Calculated properties

Q: What does HSE06@PBE give for a hexagonal GeO2(0001) slab (thickness t = 9.5 Å)?
A: The EA is 4.20 eV.

Q: What does MACE-MPA-0 (machine-learned potential) give for NiMoP2 (P6_3/mmc)?
A: The volume is 13.3 A^3/atom.

Q: What does PBEsol give for a ThPd2H2(11-20) slab (P6/mmm) (thickness t = 6.9 Å)?
A: The density of states within about 0.2 eV of the Fermi energy is 0.612 states/eV per atom.

Q: What does PBEsol give for an AgInS2(11-20) slab (P3m1) (thickness t = 8.2 Å)?
A: The IP is 5.66 eV.